DFT results

F in place of N at the 180° domain wall on (21-30) in wurtzite GaN, an IDB* with a kink every 2½ cells, whose step moves those kinks, charge +2, one defect per 87 Å² of wall | r2SCAN+rVV10 | shortest bond of F (at its best place at the wall): 2.09 Å | Bader charge of F (at its best place at the wall): -0.83 e | shortest bond of F (in its preferred domain): 2.17 Å | Bader charge of F (in its preferred domain): -0.83 e